[PBEsol ΔSCF on HSE06 geometries] SiO2 on Si(001) (model 4), Si atom (bonded to 4 Si at 2.35 to 2.36 Å; 9.0 Å into the Si from the interface) in a stack (remark: atoms' shifts narrowly missed their lab check; one small model of the interface; the frozen core made Si's shifts 12% too large in test molecules): core-level Si 2p binding-energy shift (relative to the mean line inside the Si) = 0.00 eV, initial-state part of the Si 2p shift (relative to the mean line inside the Si) = 0.00 eV, final-state (screening) part of the Si 2p shift (relative to the mean line inside the Si) = 0.00 eV